DFT results

ωB97M-V//ωB97X-D3(BJ) run on gaseous TiBr3⁻, anion of: titanium tribromide finished: ground-state spin multiplicity = 3
ωB97M-V//PBE0-D3(BJ) run on gas-phase reaction WCl4 → WCl3 + Cl finished: reaction enthalpy at 298 K = 363.6 kJ/mol
B2GP-PLYP-D3(BJ)//ωB97X-D3(BJ) run on gas-phase dissociative ionization e⁻ + AlCl3(NCMe) → AlCl2(NCMe) + Cl⁺ + 2 e⁻, NCMe: acetonitrile (remark: not checked against measurements) finished: thermochemical threshold energy at 0 K = 18.18 eV
transition-state theory on rev-vdW-DF2//r2SCAN+rVV10 run on clean tungsten (110) surface, dichlorobis(cyclopentadienyl)hafnium adsorbed on a full inhibitor layer of aniline (bound by aniline → C6H6N* + ½ H2; 2.0 per nm²), 1.48 nm² cell, gas at 10 Pa (remark: not checked against measurements; with estimated vibrations) finished: log10 of the equilibrium fractional coverage by the intact molecule, ignoring reactions (250 °C) = -5.8
RPBE//rev-vdW-DF2 run on MoNF(ads) on β-Mo2N(001) (Mo/N-term.) (remark: the same calculation in rev-vdW-DF2 missed its lab check) finished: formation energy (against Mo(s), HF(g), NH3(g) and H2(g)) = -0.25 eV
HSE06 run on wurtzite ZnO [P63mc], Mg on Zn's site next to a vacancy of Zn, charge -1, spin 1/2, about Cs symmetry, nucleus: Mg with 4 O at 1.88 to 1.98 Å, part of the defect, 3.36 Å from the atom with the most spin (remark: the isotropic part lacks core polarization) finished: isotropic ²⁵Mg hyperfine coupling a = 0.08 MHz, axial ²⁵Mg hyperfine coupling b (A∥ = a + 2b) = -0.10 MHz
binary-encounter-Bethe (BEB) theory on Hartree-Fock orbitals with an ωB97M-V threshold run on gaseous Si(CF3)Cl3, name: trichloro(trifluoromethyl)silane (remark: not checked against measurements) finished: total electron-impact ionization cross section at 15 eV = 0.665 Å², total electron-impact ionization cross section at 20 eV = 3.29 Å², total electron-impact ionization cross section at 30 eV = 8.06 Å², total electron-impact ionization cross section at 50 eV = 12.7 Å², total electron-impact ionization cross section at 70 eV = 14.2 Å², total electron-impact ionization cross section at 100 eV = 14.3 Å²
RPBE run on a 3-atom Rh cluster on Pt(111), lowest form found, unreacted with the surface (remark: the same calculation in r2SCAN+rVV10 missed its lab check) finished: binding energy per atom against isolated adatoms (positive if bound) = 0.41 eV, energy to detach one atom as an isolated adatom = 0.70 eV, energy per atom relative to the bulk metal = 0.97 eV, binding energy per atom against free atoms (positive if bound) = 4.01 eV
HSE06+D3(BJ)//r2SCAN+rVV10 run on one Ti adatom on H/Si(100)-(2×1) with H–Si–Si–H dimers, including any reaction with the surface (remark: the same calculation in r2SCAN+rVV10 missed its lab check; an atom lies within the surface; it reacts with the surface, and a lower structure may well be missing) finished: binding energy against the free atom (positive if bound) = 2.90 eV
ωB97X-D3(BJ) run on gaseous (CF3CO)2O, name: trifluoroacetic anhydride finished: shortest C-F bond length = 1.328 Å, longest C-F bond length = 1.340 Å, C-C bond length = 1.553 Å, shortest C-O bond length = 1.183 Å, longest C-O bond length = 1.376 Å
HSE06 at r2SCAN's lattice run on hafnium dioxide (HfO2) [Pca21], C_O-Sc_Hf complex, charge -1, at a 3-fold site of O, C1 symmetry (remark: the structure may be metastable in r2SCAN) finished: bond length C-O (at the defect) = 1.520 Å
rev-vdW-DF2 run on bond-breaking step that turns adsorbed CH3C(CH3)NC into adsorbed CH3C(CH2)NC plus hydrogen adatom on Ni/Si-terminated NiSi(111) (remark: not checked against measurements; the surface itself rearranges) finished: reaction energy (each species adsorbed separately) = -0.27 eV
HSE06 run on an O vacancy with added 2 F near the interface of amorphous Al2O3 on amorphous InGaZn4O7, 0.2 Å into the amorphous InGaZn4O7 from interface 2 (remark: one site in one model; a lower structure may be missing; not checked against measurements) finished: passivation reaction energy (negative if exothermic) exchanging atoms with F2 molecules (Fermi level at mid-gap of amorphous InGaZn4O7) = -5.97 eV, passivation reaction energy (negative if exothermic) from 2 HF, releasing H2 (Fermi level at mid-gap of amorphous InGaZn4O7) = -0.16 eV
scalar-relativistic LDA run on an isolated pair of neutral Ru and Cs atoms, lowest electronic state found, relative to the separate atoms (remark: not checked against measurements) finished: interaction energy (0.8 Å apart) = 658.9 eV, interaction energy (0.9 Å apart) = 417.5 eV, interaction energy (1 Å apart) = 266.6 eV, interaction energy (1.1 Å apart) = 169.3 eV, interaction energy (1.2 Å apart) = 108.0 eV, interaction energy (1.3 Å apart) = 68.79 eV
scalar-relativistic r2SCAN run on an isolated pair of neutral N and S atoms, lowest electronic state found, spin-unrestricted finished: expectation value of S² (0.8 Å apart) = 0.76, expectation value of S² (0.9 Å apart) = 0.75, expectation value of S² (1 Å apart) = 0.75, expectation value of S² (1.1 Å apart) = 0.76, expectation value of S² (1.2 Å apart) = 0.76, expectation value of S² (1.3 Å apart) = 0.76
ωB97X-D3(BJ) run on gaseous W(CO)2(NH3), name: amminedicarbonyltungsten finished: zero-point energy = 1.484 eV
rev-vdW-DF2 run on adsorbate-free Ru(0001), band of the B-Cl stretch of Cl bonded to B and Ru (mixed with the Ru-B stretch of B bonded to two Cl and three Ru; one mode per cell) at the reacting site after the step BCl3 → BCl2* + Cl*, 1.0 nm² cell (remark: not checked against measurements; the product may have lower forms) finished: infrared intensity (per cell, field normal to the surface) = 27 km/mol
scalar-relativistic r2SCAN run on single gas-phase pair of neutral Tc and Pt atoms, lowest electronic state found, the interaction energy over the bare nuclei's repulsion (remark: not checked against measurements; r2SCAN's free Tc atom has a configuration that isn't the lowest in CCSD(T); lacks spin-orbit coupling, which matters here) finished: screening function (1.1 Å apart) = 0.00341, screening function (1.2 Å apart) = 0.00227, screening function (1.3 Å apart) = 0.00148, screening function (1.4 Å apart) = 0.000940, screening function (1.5 Å apart) = 0.000578, screening function (1.6 Å apart) = 0.000337
ωB97X-D3(BJ) run on gaseous B(OMe)2, name: dimethoxoboron finished: Hirshfeld charge on the B atom = 0.17 e, Hirshfeld charge on each methoxo ligand = -0.09 e, Hirshfeld spin population on the B atom = 0.73, Hirshfeld spin population on each methoxo ligand = 0.14
HSE06 on r2SCAN geometries run on In-Ga-Zn oxide (amorphous, 10:1:1 metal atomic ratio), O atom (of a hydroxyl; neighbours In at 2.11 Å (which has 6 O), In at 2.13 Å (6 O); H at 0.973 Å; 0.97 Å from the defect) at interstitial H (charge +1; as a hydroxyl; nearest metals In at 2.6 Å, In at 2.6 Å, Ga at 2.7 Å, In at 3.1 Å and Zn at 3.2 Å) (remark: such values missed their lab check; a learned potential made the glass) finished: quadrupole coupling C_Q of ¹⁷O = -6.70 MHz, field-gradient asymmetry η = 0.65
HSE06 run on Si substitutional at the Se site of freestanding single-layer InSe (remark: such values missed their lab check) finished: transition level above valence band (-1/-2) = 2.67 eV, transition level below conduction band (-1/-2) = -0.40 eV, transition level relative to the vacuum level (-1/-2) = -3.77 eV
scalar-relativistic r2SCAN run on single gas-phase pair of neutral He and Se atoms, lowest electronic state found, positive if the Se end is positive finished: dipole moment (0.7 Å apart) = -1.34 D, dipole moment (0.8 Å apart) = -1.34 D, dipole moment (0.9 Å apart) = -1.33 D, dipole moment (1 Å apart) = -1.31 D, dipole moment (1.1 Å apart) = -1.27 D, dipole moment (1.2 Å apart) = -1.23 D
PBEsol ΔSCF on r2SCAN geometries run on alpha-quartz SiO2 [P3221], Be on Si's site, charge -2, atom: Si with 4 O at 1.56 to 1.65 Å, 3.0 Å from the defect (remark: such values missed their lab check; the frozen core may make Si's shifts 10 to 20% too large) finished: core-level Si 2p binding-energy shift (relative to the perfect crystal) = -2.56 eV
r2SCAN run on B2 CuSc [Pm-3m] (remark: not checked against measurements) finished: share of the Fermi surface area (closed hole pockets) = 53 %, share of the Fermi surface area (closed electron pockets) = 46 %